Simulation summary

| Crystal | Case | Method | Hirshfeld charge on the Te atom [e] | Hirshfeld charge on the methyl ligand [e] | Hirshfeld charge on the phenyl ligand [e] | Hirshfeld spin population on the Te atom | Hirshfeld spin population on the methyl ligand | Hirshfeld spin population on the phenyl ligand |
|---|---|---|---|---|---|---|---|---|
| gaseous TeMePh⁺ | doublet, cation of: methyl(phenyl)tellurium | ωB97X-D3(BJ) | 0.59 | 0.13 | 0.28 | 0.72 | 0.04 | 0.24 |